Simulation summary

2H-tungsten(IV) sulfide (P6_3/mmc), point defect Zn(i) | HSE06 (remark: a further charge may be stable; a lower state may be missing; this method missed its lab check) | most positive thermodynamically stable charge state: 2 e | lowest stable charge state: 0.00 e